First-principles data

TiTaSiGe(100) (Pmmn, no. 59), slab thickness = 3.6 Å by GGA-PBE => mean distance to the nearest neighbour 2.584 Å, distance between the film's outermost nuclei 2.799 Å, shortest distance between two atoms 2.521 Å
PbGeSSe(100) (Pmn2_1, no. 31), slab thickness = 4.0 Å by GGA-PBEsol => mean distance to the nearest neighbour 2.640 Å, distance between the film's outermost nuclei 2.240 Å, shortest distance between two atoms 2.600 Å
Sc2AlN3(10-10) (P-3m1, no. 164), slab thickness = 8.0 Å by GGA-PBEsol => mean distance to the nearest neighbour 1.995 Å, distance between the film's outermost nuclei 6.724 Å, shortest distance between two atoms 1.881 Å
hcp Pt (P63/mmc), (11-20) surface, 6.9 Å film by GGA-PBE => mean distance to the nearest neighbour 2.608 Å, distance between the film's outermost nuclei 5.195 Å, shortest distance between two atoms 2.598 Å
TiReSi(10-10) (P-62m, no. 189), slab thickness = 19.7 Å by GGA-PBE => mean distance to the nearest neighbour 2.506 Å, distance between the film's outermost nuclei 17.90 Å, shortest distance between two atoms 2.409 Å
Ga2PSb (P3m1), (11-20) surface, 6.2 Å film by GGA-PBE => mean distance to the nearest neighbour 2.440 Å, distance between the film's outermost nuclei 4.915 Å, shortest distance between two atoms 2.335 Å
VNiSi(110) (F-43m, no. 216), slab thickness = 5.7 Å by GGA-PBEsol => mean distance to the nearest neighbour 2.293 Å, distance between the film's outermost nuclei 3.931 Å, shortest distance between two atoms 2.259 Å
ordered In0.4Ga0.2Al0.4P(010) (Cm, no. 8), slab thickness = 4.0 Å by GGA-PBEsol => mean distance to the nearest neighbour 2.336 Å, distance between the film's outermost nuclei 2.654 Å, shortest distance between two atoms 2.285 Å
ThRh2Si2(100) (I4/mmm, no. 139), slab thickness = 8.1 Å by r²SCAN => mean distance to the nearest neighbour 2.489 Å, distance between the film's outermost nuclei 6.516 Å, shortest distance between two atoms 2.329 Å
TiSiC2(11-20) (P3m1, no. 156), slab thickness = 4.9 Å by GGA-PBEsol => mean distance to the nearest neighbour 1.867 Å, distance between the film's outermost nuclei 3.474 Å, shortest distance between two atoms 1.795 Å
CoPdSi2(001) (P2_1, no. 4), slab thickness = 14.0 Å by GGA-PBE => mean distance to the nearest neighbour 2.349 Å, distance between the film's outermost nuclei 12.97 Å, shortest distance between two atoms 2.255 Å
B2 AgCd(110), slab thickness = 7.0 Å by r²SCAN => mean distance to the nearest neighbour 2.898 Å, distance between the film's outermost nuclei 5.075 Å, shortest distance between two atoms 2.892 Å